Calculated properties

| compound | space group | system | functional | remark | result |
|---|---|---|---|---|---|
| CoNi2Zn | R-3m | (10-10) surface, 3.6 Å film | GGA-PBEsol | - | surface energy 2.15 J/m² |
| trigonal Ca6Sb5P | P31m, No. 157 | - | PET-OMat-S (machine-learned potential) | - | volume 31.6 Å³ per atom |
| tetragonal B5N2P2As | I-4m2, No. 119 | Al_B (next to 2 N), on 1 of 25 sublattice sites | GGA-PBEsol | - | substitution energy -0.15 eV |
| CaPtGe | P31m | neutral Pt interstitial, 27-atom cell | r²SCAN | - | density of states within about 0.4 eV of the Fermi level 0.324 states/eV per atom |
| tetragonal Hg2ZnTe3 | I-4m2, No. 119 | - | HSE | - | volume 33.1 Å³ per atom |
| monoclinic Pb2PdCl6 | P2_1/c, No. 14 | (001) facet, slab thickness = 16.1 Å | HISS+SOC | - | calculated smallest direct gap 3.633 eV |
| monoclinic SiGe2N4 | P2_1/m, No. 11 | (010) facet, slab thickness = 7.6 Å | r²SCAN | - | surface energy 2.49 J/m² |
| La2CoPdC | P4/mmm | Zn substituting for Pd, 1 in 6 | HSE | - | density of states within about 0.4 eV of the Fermi level 0.405 states/eV per atom |
| trigonal Y3Al4Ge2 | P31m, No. 157 | Ga_Ge, on 1 of 6 sublattice sites | HSE | - | substitution energy 0.22 eV |
| rhombohedral ScMoO2 | R-3m, No. 166 | (11-20) facet, slab thickness = 7.6 Å | vdW-DF-cx | doubtful: it includes the strain energy of another functional's geometry | surface energy 0.80 J/m² |
| LaIr2GeSi | I4mm | neutral Ir-on-Si antisite, 25-atom cell | r²SCAN | - | density of states within about 0.4 eV of the Fermi level 0.385 states/eV per atom |
| Au5In5Sn2Bi3 | R3m | - | GGA-PBEsol | - | elastic constant C33 81.73 GPa; elastic constant C44 12.00 GPa; Poisson's ratio (Hill average) 0.436 |